{"formula": "NH3-promoted aqueous-phase hydrolysis of the Ta-O linkage in the TaO(OH)2-OTaO(OH)2 cluster representing Ta2O5", "case": "3 further explicit waters, etchant at 1 mol/L, hydrolysis", "xc": "ωB97M-V/C-PCM//B3LYP-D4", "remark": "this method missed its lab check; the change with temperature is unreliable; rough, as its top isn't a saddle; the metal has fewer neighbors than in many solids, so may react far more easily than its film; the metal may hold too few waters; ωB97M-V's barriers on metals are below measured ones; forms with a further bridge, which can be much lower, were left out", "log10(k_Eyring/s⁻¹) per bond at 80 °C with 1 mol/L etchant": 0.2}
{"formula": "scission of the Si-N bond of Si(NH2)2(OH)-N(SiH3)2 (a Si3N4 model cluster) by H2PO4⁻ in aqueous solution", "case": "3 further explicit waters, etchant at 1 mol/L, associative path", "xc": "PBE0-D3(BJ)/SMD//B3LYP-D4", "remark": "this method missed its lab check; the change with temperature is unreliable; ωB97M-V's Si-N barriers are far below those from measured etch rates", "log10(k_Eyring/s⁻¹) per bond at 80 °C with 1 mol/L etchant": 6.7, "log10(k_Eyring/s⁻¹) per bond at 160 °C with 1 mol/L etchant": 5.9}
{"formula": "the aqueous cleavage of the Si-O bond of Si(OH)3-OAl(OH)3⁻ (a cluster model of a silicate of Al) by acid hydrolysis with H3O⁺", "case": "3 further explicit waters, etchant at 1 mol/L, associative path", "xc": "r²SCAN-D4/SMD//B3LYP-D4", "remark": "this method missed its lab check; the metal has fewer neighbors than in many solids, so may react far more easily than its film; the metal may hold too few waters; forms with a further bridge, which can be much lower, were left out", "log10(k_Eyring/s⁻¹) per bond at 25 °C with 1 mol/L etchant": -1.0}
{"formula": "the aqueous cleavage of the Si-H bond of SiH2(OH)-H by HF2⁻", "case": "3 further explicit waters, etchant at 1 mol/L, associative path", "xc": "LC-ωPBE-D3(BJ)/SMD//B3LYP-D4", "remark": "this method missed its lab check; the change with temperature is unreliable", "log10(k_Eyring/s⁻¹) per bond at 80 °C with 1 mol/L etchant": 2.5}
{"formula": "aqueous cleavage of the In-O bond of In(OH)2(H2O)-OZn(OH)(H2O)2 (a cluster model of an oxide of In, Ga, Zn or Sn, such as IGZO or ITO) by H2O2 (keeping its O-O bond)", "case": "3 further explicit waters, etchant at 1 mol/L, a path on which the metal first binds the new group", "xc": "LC-ωPBE-D3(BJ)/SMD//B3LYP-D4", "remark": "this method missed its lab check; the metal has fewer neighbors than in many solids, so may react far more easily than its film; the metal may hold too few waters; ωB97M-V's barriers on metals are below measured ones; forms with a further bridge, which can be much lower, were left out", "log10(k_Eyring/s⁻¹) per bond at 25 °C with 1 mol/L etchant": 6.3}
{"formula": "aqueous oxidation of the Ge-H bond of Ge(GeH3)3-H (a germanium cluster model) by H2O2 with HF", "case": "3 further explicit waters, etchant at 1 mol/L, its parts already together, one-step oxidation", "xc": "LC-ωPBE-D3(BJ)/SMD//B3LYP-D4", "remark": "this method missed its lab check; the change with temperature is unreliable; B3LYP-D4 and ωB97M-V disagree, so the saddle may be misplaced; ωB97M-V's barriers for Ge and SiGe are far above those from measured etch rates", "lg(k/s⁻¹) per bond from Eyring theory at 80 °C and c(preassociated etchant) = 1 mol/L": -11.8}
{"formula": "wet-etch step in which aqueous F⁻ breaks the Ge-Si bond of the SiGe cluster model GeH2(SiH3)-SiH3", "case": "no further explicit waters, etchant at 1 mol/L, direct path with no adduct", "xc": "LC-ωPBE-D3(BJ)/SMD//B3LYP-D4", "remark": "this method missed its lab check; the change with temperature is unreliable; rough, as its top isn't a saddle; with so few waters the barrier may be far off; ωB97M-V's barriers for Ge and SiGe are far above those from measured etch rates", "log10(k_Eyring/s⁻¹) per bond at 80 °C with 1 mol/L etchant": -5.4}
{"formula": "cleavage by HF with H3PO4 of the Si–N bond of Si(OSiH3)(NH2)2–NHSiH3, a silicon oxynitride cluster, in aqueous medium", "case": "3 further explicit waters, etchant at 1 mol/L, its parts already together, associative path", "xc": "r²SCAN-D4/SMD//B3LYP-D4", "remark": "this method missed its lab check; the change with temperature is unreliable; probably overstates the barrier, as another protonated group would leave first; another of the molecules may react from a side branch more easily; ωB97M-V's Si-N barriers are far below those from measured etch rates", "lg(k/s⁻¹) per bond from Eyring theory at 80 °C and c(preassociated etchant) = 1 mol/L": 1.5, "lg(k/s⁻¹) per bond from Eyring theory at 160 °C and c(preassociated etchant) = 1 mol/L": 3.8}